Computed values

DFT-r2SCAN run on (0 0 1) bct triiron boride surface finished: work function Φ = 4.8 eV
DFT-r2SCAN run on (1 0 0) cubic Laves phase ZrW₂ surface finished: surface energy = 3.3 J/m2
G0W0 with spin-orbit coupling run on BiAl(BO₃)₂ (C2, No. 5) finished: calculated energy band gap = 6.4 eV
r²SCAN+rVV10 run on Cu₁₆Cd₈TiSn₇Te₃₂ (I4̄2m, No. 121) finished: volume = 30 Å^3/atom
r²SCAN+rVV10 run on Cd₃Te₂S (Imm2, No. 44) finished: volume = 31 Å^3/atom
DFT-r2SCAN run on Ba2ScPt7As3 (I-4m2) finished: density ρ = 12.30 g cm⁻³, formation energy with respect to competing phases = 31 meV/atom, E_coh = 5.29 eV per atom, electronic density of states at the Fermi level N(EF) = 0.38 per eV per atom
DFT-r2SCAN run on C₁₂TeF₁₀ (bis(pentafluorophenyl)tellurium) (P2₁, No. 4) finished: volume = 14 Å^3/atom
DFT-r2SCAN run on (0 1 1) MnP-type rhodium monogermanide surface (remark: on (011), next to Rh) finished: r2SCAN H₂* dissociation barrier = 0.12 eV, E_ads(dissociated H₂, adjacent fragments, r2SCAN) = -0.10 eV, ETS for H₂ dissociation in r2SCAN = -0.02 eV